First-principles data

| Formula | System | Functional | Remark | Initial-state O 1s core-level shift (CLS) from the mean O binding energy in the defect-free film [eV] | O 1s binding energy shift in the initial-state approximation, relative to the same atom without the defect [eV] |
|---|---|---|---|---|---|
| low-density amorphous InGaZnO4 (5.24 g/cm³) | O atom (bonded to 3 In; 3.98 Å from the defect) at interstitial H (charge -1; as H on metal; nearest metals Ga at 1.6 Å, In at 2.7 Å, Ga at 2.7 Å, Ga at 2.9 Å and Zn at 2.9 Å) | r2SCAN meta-GGA | not checked against measurements; a learned potential made the glass; usually not the lowest form at this charge; without the cell's charged background, about 0.2 eV higher per unit of positive charge; with the core hole its sign may differ | -0.46 | -0.14 |
| non-crystalline In–Ga–Zn oxide with [In]:[Ga]:[Zn] = 1:3:6 | O atom (bonded to 1 In and 3 Zn; 3.54 Å from the defect) at an O vacancy (charge +2; the missing O was bonded to 1 Ga and 3 Zn; nearest metals Zn at 2.1 Å, Ga at 2.3 Å, Zn at 2.5 Å, Zn at 2.6 Å and Zn at 3.1 Å) | r2SCAN meta-GGA | not checked against measurements; a learned potential made the glass; includes a lasting rearrangement of the glass; without the cell's charged background, about 0.2 eV higher per unit of positive charge; with the core hole its sign may differ | 0.00 | -0.34 |
| non-crystalline In–Ga–Zn oxide with [In]:[Ga]:[Zn] = 1:1:2 | O atom (bonded to 1 In and 2 Zn; 2.71 Å from the defect) at an O vacancy holding two H (charge +2; as one H on metal and a hydroxyl; the missing O was bonded to 2 In and 2 Zn; nearest metals Zn at 1.8 Å, In at 2.1 Å, In at 2.4 Å, Zn at 3.0 Å and Ga at 3.4 Å) | r2SCAN meta-GGA | not checked against measurements; a learned potential made the glass; without the cell's charged background, about 0.2 eV higher per unit of positive charge; with the core hole its sign may differ | -0.69 | -0.02 |
| non-crystalline In–Ga–Zn oxide with [In]:[Ga]:[Zn] = 2:1:1 | O atom (bonded to 2 In and 2 Zn; 3.72 Å from the defect) at an O vacancy holding two H (charge +2; as one H on metal and a hydroxyl; the missing O was bonded to 4 In; nearest metals In at 2.0 Å, In at 2.3 Å, In at 2.4 Å, In at 2.7 Å and In at 3.6 Å) | r2SCAN meta-GGA | not checked against measurements; a learned potential made the glass; without the cell's charged background, about 0.2 eV higher per unit of positive charge; with the core hole its sign may differ | 0.33 | 0.13 |
| amorphous In2O3 | O atom (bonded to 3 In; 3.03 Å from the defect) (the lower in shift of 2 such) at an O vacancy (charge 0; the missing O was bonded to 4 In; nearest metals In at 1.6 Å, In at 1.8 Å, In at 2.2 Å, In at 2.5 Å and In at 3.6 Å) | r2SCAN meta-GGA | not checked against measurements; a learned potential made the glass; with the core hole its sign may differ | -0.69 | 0.24 |
| non-crystalline In–Ga–Zn oxide with [In]:[Ga]:[Zn] = 10:1:1 | O atom (bonded to 3 In; 2.86 Å from the defect) at an O vacancy holding one H (charge -1; as H on metal; the missing O was bonded to 3 In; nearest metals In at 2.1 Å, In at 2.2 Å, In at 2.4 Å, Ga at 2.9 Å and In at 3.5 Å) | r2SCAN meta-GGA | not checked against measurements; a learned potential made the glass; it may ionize in a larger cell; metals trap two of the electrons, and in HSE06 such forms are almost never as stable as charge +1; includes a lasting rearrangement of the glass; without the cell's charged background, about 0.2 eV higher per unit of positive charge; with the core hole its sign may differ | -0.45 | 0.40 |
| non-crystalline In–Ga–Zn oxide with [In]:[Ga]:[Zn] = 2:1:2 | O atom (bonded to 1 In and 3 Zn; 4.00 Å from the defect) at interstitial H (charge -1; as H on metal; nearest metals Zn at 1.8 Å, In at 1.9 Å, Zn at 2.4 Å, In at 3.3 Å and Zn at 3.4 Å) | r2SCAN meta-GGA | not checked against measurements; a learned potential made the glass; usually not the lowest form at this charge; without the cell's charged background, about 0.2 eV higher per unit of positive charge; with the core hole its sign may differ | 0.12 | -0.03 |
| non-crystalline In–Ga–Zn oxide with [In]:[Ga]:[Zn] = 3:1:1 | O atom (bonded to 1 In, 1 Ga and 2 Zn; to 1 In, 1 Ga and 1 Zn without the defect; 2.78 Å from the defect) at an O vacancy (charge +2; the missing O was bonded to 2 In and 2 Zn; nearest metals Zn at 2.2 Å, In at 2.4 Å, In at 2.5 Å, Zn at 2.7 Å and Ga at 3.4 Å) | r2SCAN meta-GGA | not checked against measurements; a learned potential made the glass; without the cell's charged background, about 0.2 eV higher per unit of positive charge; with the core hole its sign may differ | 0.27 | 0.46 |
| non-crystalline In–Ga–Zn oxide with [In]:[Ga]:[Zn] = 2:2:1 | O atom (bonded to 1 In, 1 Ga and 1 Zn; 3.88 Å from the defect) at interstitial H (charge +1; as a hydroxyl; nearest metals In at 2.5 Å, In at 2.7 Å, In at 2.7 Å, In at 2.7 Å and Zn at 2.7 Å) | r2SCAN meta-GGA | not checked against measurements; a learned potential made the glass; includes a lasting rearrangement of the glass; without the cell's charged background, about 0.2 eV higher per unit of positive charge; with the core hole its sign may differ | -0.23 | -0.14 |
| amorphous In-Ga oxide (In:Ga = 3:1) | O atom (bonded to 2 In and 2 Ga; to 1 In and 2 Ga without the defect; 2.63 Å from the defect) at an O vacancy holding one H (charge -1; as H on metal; the missing O was bonded to 1 In and 2 Ga; nearest metals Ga at 1.7 Å, Ga at 1.9 Å, In at 2.0 Å, In at 3.2 Å and Ga at 3.2 Å) | r2SCAN meta-GGA | not checked against measurements; a learned potential made the glass; it may ionize in a larger cell; metals trap two of the electrons, and in HSE06 such forms are almost never as stable as charge +1; without the cell's charged background, about 0.2 eV higher per unit of positive charge; with the core hole its sign may differ | 0.43 | 0.01 |
| amorphous InGaO_x (In/Ga = 1/1) | O atom (bonded to 4 In; to 3 In without the defect; 2.62 Å from the defect) at interstitial H (charge -1; as H on metal; nearest metals Ga at 1.7 Å, In at 2.0 Å, In at 2.7 Å, Ga at 3.0 Å and In at 3.6 Å) | r2SCAN meta-GGA | not checked against measurements; a learned potential made the glass; usually not the lowest form at this charge; without the cell's charged background, about 0.2 eV higher per unit of positive charge; with the core hole its sign may differ | 0.20 | 0.25 |
| non-crystalline In–Ga–Zn oxide with [In]:[Ga]:[Zn] = 5:1:6 | O atom (bonded to 1 In and 3 Zn; 3.92 Å from the defect) at interstitial H (charge -1; as a hydroxyl; nearest metals In at 2.2 Å, Zn at 2.4 Å, Zn at 2.5 Å, In at 2.5 Å and In at 2.9 Å) | r2SCAN meta-GGA | not checked against measurements; a learned potential made the glass; metals trap two of the electrons, and in HSE06 such forms are almost never as stable as charge +1; includes a lasting rearrangement of the glass; without the cell's charged background, about 0.2 eV higher per unit of positive charge; with the core hole its sign may differ | 0.13 | 0.19 |